Simulation summary

- Ru(CH2CHCHCH2)(CO)3* → Ru(CH2CHCHCH2)(CO)2* + CO* on NH-precovered Ru(0001) (7.5 NH/nm²), 1.59 nm² cell: harmonic transition-state theory on r²SCAN+rVV10//rev-vdW-DF2 (remark: the same calculation in rev-vdW-DF2 missed its lab check on clean surfaces' barriers; the layer has a lower arrangement that the search missed; may be too fast, as any rise to the separated fragments isn't counted) log10 of the probability of reaction per impinging gas molecule at 300 °C, provided the layer does not block it 0.0
- reaction Rh(EtCp)(cod)* → Rh(cyclo[C(CHCH3)CHCHCHCH])(cod)* + H* on Rh(111) precovered with 7.6 O per nm², 1.57 nm² cell, cod: 1,5-cyclooctadiene: harmonic transition-state theory on rev-vdW-DF2 (remark: this method missed its lab check on clean surfaces' barriers; the layer has a lower arrangement that the search missed; the layer rearranges into a higher form than its reference, and a lower one may exist; the search may have missed a lower arrangement of the layer; any barrier to entering the layer is left out; may be too fast, as any rise to the separated fragments isn't counted) log10 of the probability of reaction per impinging gas molecule at 300 °C, provided the layer does not block it -0.2